Calculated properties

Compound; Space group; Method; Largest spin moment on one atom [μB]
F6IrLiRb; P312, no. 149; TASK; 0.751